First-principles data

Within r2SCAN+D3(BJ), a neutral Ga antisite on the In site (Ga_{In}) (site 1 of 4) in Ga4 In4 Se7 Te1 in Pm (32-atom supercell, referenced to the pure elements) is found to have a formation energy of -0.09 eV.
The (110) facet of Mo1 Nb2 Zn1 in P4/mmm (4.6 Å slab) was studied in hybrid DFT (HSE06), where its E_vac − E_F equals 4.68 eV.
Within HLE17, Sn2SiTe3S in Cm is found to have a directional harmonic mean hole mass ⟨1/m_h*⟩⁻¹ of 0.319 m0.
The (100) facet of Be2 N2 Sr1 in I4/mcm (5.6 Å slab) was studied in hybrid DFT (HSE06), where its computed bandgap energy equals 2.29 eV.
Within DFT (PBEsol), As1 B1 Ba1 Ir2 in I4mm is found to have a lowest ω_opt(Γ) (< 0 if imaginary) of 83.37 1/cm.
Within DFT (r2SCAN), Al-site Zn (Zn_{Al}) in Al3 Cu3 Ni2 in P-62m (1 of 9 replaced) is found to have a density of states within about 0.4 eV of the Fermi energy of 0.317 states/eV per atom.
The (001) surface of MgZn2 in C2/c (7.2 Å film) was studied in DFT (PBEsol), where its surface energy per unit area equals 0.59 J/m2.
Within DFT (r2SCAN), Ta-site Rh (Rh_{Ta}) in tantalum(V) oxide (Ta2O5) in Pmmn (25% Rh doping) (remark: doubtful: the moment doesn't fit the electron count, so bands are partly filled on this k-mesh) is found to have a computed energy of the lowest unoccupied state relative to the highest occupied state of 0.000 eV.
Within AM05, the (001) facet of zinc tantalate (ZnTa2O6) in P4_2/mnm (18.3 Å slab) is found to have a surface energy per unit area of 1.99 J/m2.
Within rVV10, a 2D sheet of nickel dioxide (NiO2) in P6_3mc (2-layer) is found to have a computed bandgap energy of 0.96 eV.
Nb3VO10 in Pm was studied in DFT (PBEsol) (remark: doubtful: it includes the strain energy of another functional's geometry), where its formation energy referenced to the Pmmn phases of V2O5 and Nb2O5 equals 13.21 meV/atom.
Within hybrid DFT (HSE06), the (110) facet of Co4 Sc5 Sn1 in P4/mmm (8.7 Å slab) is found to have a computed bandgap energy of 0.00 eV.